compound, space group, case, functional, remark, result
hexagonal tungsten disilicide, -, "(101̄0)-oriented surface, top layer a half-occupied layer of Si, then Si, from the bulk band edges", HSE06, -, electron affinity 3.80 eV
alpha-zinc sulfate, -, vacancy on the Zn sublattice, r2SCAN with HSE06 band edges, "By its imaginary polar vibration the perfect crystal would distort at 0 K, and these numbers are for the undistorted form", unpaired electrons (charge -1) 1; unpaired electrons (charge -2) 0.00
Dy2OS2, P21/c, S on O's site, DD-RSH-CAM, 4f levels left out, transition level above valence band (+2/0) 0.95 eV; transition level below conduction band (+2/0) 3.01 eV
La₃BO₃N₂, #62, "(100)-oriented surface, top layer O, then O and O, from the bulk band edges", r2SCAN, -, electron affinity 2.98 eV
MoCoSr₂O₆, #12, "(201̄)-oriented surface, top layer a half-occupied layer of Co, then O, from the bulk band edges", r2SCAN+U, -, electron affinity 2.73 eV
stannite ZnCu₂SiTe₄, #121, vacancy on the Cu sublattice, DD-RSH-CAM, -, transition level above valence band (0/-1) 0.04 eV; transition level below conduction band (0/-1) 1.34 eV
Ba₂LiN, #137, "(101)-oriented surface, top layer Li, then 2 Ba", r2SCAN+rVV10, -, work function 2.50 eV
SrSc₂Se₄O₁₂, #2, La substitutional on Sr, r2SCAN with HSE06 band edges, -, zero phonon line (hole capture at charge -1) 2.88 eV; relaxation energy (hole capture at charge -1) 1.24 eV; mean phonon energy (hole capture at charge -1) 57 meV; lower bound on the Huang Rhys factor (hole capture at charge -1) 21.7; classical barrier to nonradiative capture (hole capture at charge -1) 0.54 eV; emission peak if radiative (hole capture at charge -1) 1.64 eV
SrCa2SnTe4, P2/m, "(001) surface, ending in half a plane of SrSn over 2 Te, from the bulk band edges", HSE06, -, ionization energy 3.44 eV
PuB₂O₆, #5, -, r2SCAN+rVV10, -, exfoliation energy 19.0 meV/Å²; exfoliation energy 55 meV/atom; layer ionisation energy 7.63 eV; layer electron affinity 6.08 eV
Bi2Cr3O8, P63mc, "neutral O vacancy, site 6c at 0.49 0.51 0.59, O-rich", r2SCAN+U, -, defect formation energy 2.53 eV
ordered Mg₀.₁₂₅Cd₀.₈₇₅Te, #216, "Cd antisite on the Te site, 16e site (0.62, 0.62, 0.62)", HSE06, -, transition level above valence band (+2/+1) 1.14 eV; transition level below conduction band (+2/+1) 0.62 eV; transition level above valence band (+1/0) 1.21 eV; transition level below conduction band (+1/0) 0.55 eV; transition level above valence band (0/-1) 1.73 eV; transition level below conduction band (0/-1) 0.03 eV
fluorite-type cobalt disilicide, #225, dilute-limit Se incorporation, r2SCAN, it replaces Si, heat of solution at saturation 1.76 eV; change of volume 4.4 Å³ per solute atom
NiGeO₃, #148, "(011̄2)-oriented surface, top layer O, then O and NiGe", r2SCAN+U, -, filled surface states above valence top 0.32 eV; empty surface states below conduction bottom 0.27 eV; tensile surface stress averaged over directions 0.8 N/m
zinc-blende ZnS, -, Cl substitutional on S next to a vacancy on the Zn sublattice, r2SCAN, the host may rearrange around Cl_S–v_Zn(+1), metastable transition level above valence band (+1/0) -0.02 eV
alpha-Si3N4, P31c, "As on N's site, site 6c at 0.0 0.69 0.04", HSE06, further charges may be stable, transition level above valence band (-2/-4) 5.74 eV; transition level below conduction band (-2/-4) 0.40 eV